With r²SCAN+rVV10, we obtain for C31H41ClCuN5O (P1) an electron density-of-states effective mass of 11 m_e, an effective density of states in the conduction band at room temperature of 8.9e+20 cm⁻³, an energy separation between the two lowest conduction bands of 0.11 eV, a hole DOS effective mass of 17 m_e, a valence band effective density of states N_v at room temperature of 1.7e+21 cm⁻³ and a valence-band separation E_v1 − E_v2 of 0.23 eV.
Calculations on HgKCsF6 (P3m1) with r2SCAN yield an electron density-of-states effective mass of 16 m_e, an effective density of states in the conduction band at room temperature of 1.6e+21 cm⁻³, an E(next same-spin CB) − E(lowest CB) of 0.04 eV, a hole effective mass of 22 m_e, a hole DOS effective mass of 18 m_e and a valence band effective density of states N_v at room temperature of 1.9e+21 cm⁻³.
With r²SCAN+rVV10, we obtain for ordered LaSe1.75S0.25 (P1) an electron density-of-states effective mass of 0.42 m_e, an effective density of states in the conduction band at room temperature of 6.9e+18 cm⁻³, an energy separation between the two lowest conduction bands of 0.83 eV, a hole effective mass of 0.24 m_e, a hole DOS effective mass of 1.4 m_e and a valence band effective density of states N_v at room temperature of 4e+19 cm⁻³.
With r²SCAN+rVV10, we obtain for PuNaRbCl6 (P-31c) an electron density-of-states effective mass of 16 m_e, an effective density of states in the conduction band at room temperature of 1.7e+21 cm⁻³, an E(next same-spin CB) − E(lowest CB) of 0.00 eV, an energy separation to the opposite-spin conduction band minimum of 1.02 eV, a hole effective mass of 12 m_e and a hole DOS effective mass of 5.4 m_e.
With r2SCAN, we obtain for Ta2CaN4 (Cmcm) an electron density-of-states effective mass of 0.71 m_e, an effective density of states in the conduction band at room temperature of 1.5e+19 cm⁻³, an energy separation between the two lowest conduction bands of 0.46 eV, a hole effective mass of 0.66 m_e, a hole DOS effective mass of 0.61 m_e and a valence band effective density of states N_v at room temperature of 1.2e+19 cm⁻³.
Calculations on Rb2HgGeBr6 (R-3) with r²SCAN+rVV10 yield an electron density-of-states effective mass of 0.52 m_e, an effective density of states in the conduction band at room temperature of 9.4e+18 cm⁻³, an energy separation between the two lowest conduction bands of 3.46 eV, a hole effective mass of 0.50 m_e, a hole DOS effective mass of 2.1 m_e and a valence band effective density of states N_v at room temperature of 7.6e+19 cm⁻³.
Calculations on Cu3Er2CsSe5 (Cmcm) with r2SCAN yield an electron density-of-states effective mass of 0.81 m_e, an effective density of states in the conduction band at room temperature of 1.8e+19 cm⁻³, an energy separation between the two lowest conduction bands of 0.00 eV, a hole effective mass of 1.1 m_e, a hole DOS effective mass of 1.3 m_e and a valence band effective density of states N_v at room temperature of 3.9e+19 cm⁻³.
With r2SCAN, we obtain for 6H-perovskite ZnBa3Sb2O9 an electron density-of-states effective mass of 0.33 m_e, an effective density of states in the conduction band at room temperature of 4.8e+18 cm⁻³, an energy separation between the two lowest conduction bands of 0.72 eV, a hole effective mass of 2.4 m_e, a hole DOS effective mass of 3.3 m_e and a valence band effective density of states N_v at room temperature of 1.5e+20 cm⁻³.